Computed values

Task: estimate the r2SCAN result for Ag2SrSe2 (space group C2/c, monoclinic).
Answer: effective mass of electrons 0.20 m_e

Task: estimate the r2SCAN result for Cr2NiIr5 (space group I4/mmm).
Answer: magnetic moment per atom 0.4 μB/atom

Task: estimate the r2SCAN result for W2VTaC3 (space group R3m, rhombohedral).
Answer: mean density of states in a window of roughly ±0.2 eV centred on EF 0.445 states/eV per atom

Q: What does PBEsol give for Fe2Si (space group P-3m1, trigonal) (-0.8% uniaxial strain along [0001])?
A: The energy difference ΔE with respect to the unstrained lattice is 0.860 meV per atom and the axial stress under uniaxial loading (tensile positive) is -3.367 GPa.